r²SCAN gives Si at the Al position neighboring C at the Al position in α-Al2O3 (charge +1, C3 symmetry) a mean distance from C to 3 O neighbours (for the defect's C) of 1.400 Å, a mean distance from Si to 3 O neighbours (for the defect's Si) of 1.762 Å and a net spin moment of 1 μB.